First-principles data

Sn2Ta2La (I4/mmm, #139) by BEEF-vdW → N(E) within ~0.4 eV of EF 0.455 states/eV per atom
ScSbIn2O6 (R3), 1 + 1 superlattice by r2SCAN meta-GGA → direction-averaged hole mass mh (harmonic mean) 2.672 m_e
Ni4Ru3Co3Y2 (P6/mmm, #191), 2 + 2 superlattice by DFT (PBEsol) → density ρ 8.744 g/cm^3, average nearest-neighbor distance 2.501 Å, lattice parameter a 4.937 Å, length of lattice vector c 16.06 Å, average distance from Ru to its 8 nearest neighbors 2.498 Å, average distance from Co to its 8 nearest neighbors 2.433 Å
InAgSeS (R3m, #160), 1 + 1 superlattice by HSE06 hybrid DFT → cell volume per atom 21.4 Å^3/atom
YSiGe (P2/c), 2 + 2 superlattice by r2SCAN meta-GGA → N(E) within ~0.4 eV of EF 0.344 states/eV per atom
Zr4Co3Ga (P4/mmm) by r2SCAN meta-GGA → N(E) within ~0.4 eV of EF 0.551 states/eV per atom, spin polarization around the Fermi energy 32.28 %, maximum site-projected spin moment 1.424 μ_B
PtNiPd2Si2 (P21/m, #11), 4 + 4 superlattice by DFT (PBEsol) → cell volume per atom 13.6 Å^3/atom
AlTiW2Ta4 (P4/mmm, #123), 2 + 2 superlattice by PET-OMat-S (machine-learned potential) → formation energy per atom -0.06 eV/atom
PNBr2 (Cmc21, #36) by MS1 → direction-averaged hole mass mh (harmonic mean) 2.264 m_e
Pb2Cs2AsP (R3m, #160), 2 + 2 superlattice by r2SCAN meta-GGA → effective mass of electrons 0.41 m_e
GaAuCuLaGe (Imm2, #44), 3 + 3 superlattice by PET-MAD-S 1.6 (machine-learned potential) → formation energy per atom -0.62 eV/atom
AgCdY2 (Fm-3m, #225) by optB88-vdW (remark: doubtful: it includes the strain energy of another functional's geometry) → formation energy per atom -0.37 eV/atom
MnRh5 (Cmmm) by DFT (PBEsol) → magnetization M 0.31 μB per atom
FeRu2Sc3 (P4/mmm, #123) by MACE-MPA-0 (machine-learned potential) → C44 39.18 GPa, highest phonon frequency at q = 0 for the cell used in the calculation 246.5 cm⁻¹, Poisson's ratio (Voigt–Reuss–Hill average) 0.308, longitudinal sound velocity vl (polycrystalline) 5.292 km s⁻¹, isotropic aggregate VS 2.788 km s⁻¹, Debye temperature from elastic wave velocities 364.9 K
Y2CS (R3m) by RPA@r2SCAN → formation energy per atom -1.53 eV/atom
Nb6GeSb (Pm-3, #200), 1 + 1 superlattice by DFT (PBEsol) → isotropic aggregate VS 2.797 km s⁻¹, Debye temperature from elastic wave velocities 361.0 K
WRuO4 (P-421m, #113), 2 + 2 superlattice by PET-OMat-S (machine-learned potential) → cell volume per atom 11.3 Å^3/atom
ScAgS2 (I-42d, #122) by DFT (PBEsol) → formation energy per atom -1.10 eV/atom
MoCrB (P4/mbm, #127), 1 + 1 superlattice by r2SCAN meta-GGA → computed bandgap energy 0.00 eV
Ru3WTi2Ta2 (P4mm, #99), 2 + 2 superlattice by DFT (PBEsol) → formation energy per atom -0.44 eV/atom
InBAl4P2Sb4 (Pmm2, #25), 2 + 2 superlattice by PET-OMat-S (machine-learned potential) → cell volume per atom 25.7 Å^3/atom
AlMn3Cr2 (P4/mmm, #123) by RPA@r2SCAN → formation energy per atom -0.12 eV/atom
LuGdO3 (P-3m1, #164), 2 + 2 superlattice by WC → direction-averaged hole mass mh (harmonic mean) 0.992 m_e, maximum site-projected spin moment 6.879 μ_B
Cr4TaHf (F-43m, #216) by r2SCAN meta-GGA → formation energy per atom 0.06 eV/atom